crystal, space group, case, functional, remark, result
PdNi₃ (101̄0), R3̄m, 4.4 Å thick layer, PBEsol, -, density of electronic states g(E) within roughly 0.2 eV on either side of the Fermi level 1.831 states/eV per atom; spin polarisation in the vicinity of the Fermi level -79.18 %; largest atomic spin magnetic moment 0.868 Bohr magnetons
TiMo₄, R3̄m, -, MGGAC, -, density of electronic states g(E) within roughly 0.2 eV on either side of the Fermi level 0.504 states/eV per atom
TaPt₂ (110), I4/mmm, 11.9 Å thick layer, AM05, -, density of electronic states g(E) within roughly 0.2 eV on either side of the Fermi level 0.502 states/eV per atom
Rh₂CoSe₆ (110), C2/m, 10.7 Å thick layer, HSE06, -, density of electronic states g(E) within roughly 0.2 eV on either side of the Fermi level 0.230 states/eV per atom
Sr₃Pt₄Ge₂, C2/m, -, r2SCAN, -, density of electronic states g(E) within roughly 0.2 eV on either side of the Fermi level 0.393 states/eV per atom
Lu₂Pt (010), Pnma, 9.2 Å thick layer, N12, -, density of electronic states g(E) within roughly 0.2 eV on either side of the Fermi level 0.939 states/eV per atom
Ru3Ir, P63/mmc, "(10-10) surface, 9.3 Å film", PBEsol, doubtful, density of electronic states g(E) within roughly 0.2 eV on either side of the Fermi level 1.391 states/eV per atom
Hf3Si, -, "(111) film, about 7 Å thick", rMGGAC, -, density of electronic states g(E) within roughly 0.2 eV on either side of the Fermi level 1.104 states/eV per atom
Co2Pd3Ni4, C2/m, "(001) surface, 11.0 Å film", r2SCAN+rVV10, -, density of electronic states g(E) within roughly 0.2 eV on either side of the Fermi level 1.002 states/eV per atom; spin polarisation in the vicinity of the Fermi level -75.53 %; largest atomic spin magnetic moment 2.251 Bohr magnetons
La2AuCu, Pmn21, "(110) surface, 7.9 Å film", r2SCAN, -, density of electronic states g(E) within roughly 0.2 eV on either side of the Fermi level 0.910 states/eV per atom
TaW₅ (100), C2/m, 4.8 Å thick layer, HSE12s, -, density of electronic states g(E) within roughly 0.2 eV on either side of the Fermi level 1.075 states/eV per atom
AgCu₇ (110), P4/mmm, 3.7 Å thick layer, HSE06, -, density of electronic states g(E) within roughly 0.2 eV on either side of the Fermi level 0.229 states/eV per atom
HfMnIrRh, F-43m, "(110) surface, 8.9 Å film", HSE06, -, density of electronic states g(E) within roughly 0.2 eV on either side of the Fermi level 0.382 states/eV per atom; spin polarisation in the vicinity of the Fermi level -17.01 %; largest atomic spin magnetic moment 4.407 Bohr magnetons
MgIrZn2, I-4m2, "(100) surface, 7.5 Å film", LDA, doubtful, density of electronic states g(E) within roughly 0.2 eV on either side of the Fermi level 0.536 states/eV per atom
LaPd₄Sn₆, -, "(001)-oriented slab, approximately 10 Å thick, indexed in the ordered unit cell, with In on the outermost Sn sites", HSE06, -, density of electronic states g(E) within roughly 0.2 eV on either side of the Fermi level 0.441 states/eV per atom
Rh₂NiAl₄ (0001), R3̄m, 20.0 Å thick layer, PBEsol, -, density of electronic states g(E) within roughly 0.2 eV on either side of the Fermi level 0.337 states/eV per atom
HfTiNi₂, P2₁/m, -, r2SCAN+rVV10, -, density of electronic states g(E) within roughly 0.2 eV on either side of the Fermi level 0.604 states/eV per atom
Sr3Au2Ga4, C2/m, -, r2SCAN, -, density of electronic states g(E) within roughly 0.2 eV on either side of the Fermi level 0.472 states/eV per atom
Ir₃Rh, -, "(111)-oriented slab, approximately 9 Å thick", rev-vdW-DF2, doubtful, density of electronic states g(E) within roughly 0.2 eV on either side of the Fermi level 1.132 states/eV per atom
HfNbIn, I4mm, -, r2SCAN+D3(BJ), -, density of electronic states g(E) within roughly 0.2 eV on either side of the Fermi level 0.992 states/eV per atom; average band velocity magnitude at EF 2.453 10⁵ m/s
dinickel silicide, -, "(100)-oriented slab, approximately 8 Å thick, with Pd on the outermost Ni sites", LDA, -, density of electronic states g(E) within roughly 0.2 eV on either side of the Fermi level 0.363 states/eV per atom
BaMgGaSn₂ (100), I4̄m2, 4.7 Å thick layer, MS0, -, density of electronic states g(E) within roughly 0.2 eV on either side of the Fermi level 0.883 states/eV per atom
MgYPd, Pnma, "(001) surface, 12.8 Å film", r2SCAN, -, density of electronic states g(E) within roughly 0.2 eV on either side of the Fermi level 0.745 states/eV per atom
Ti₄SbN₂S, P6̄m2, -, PBEsol, -, density of electronic states g(E) within roughly 0.2 eV on either side of the Fermi level 0.533 states/eV per atom; G_Hill 87.93 GPa; E_VRH 226.0 GPa; C11 265.0 GPa; C12 124.9 GPa; C13 128.3 GPa